DFT results

Compound	System	Theory	Bader charge of the Sb atom (defect charge -1) [e]
rocksalt PbSe	substitutional Sb on the Se site (SbSe)	r2SCAN+rVV10	-0.75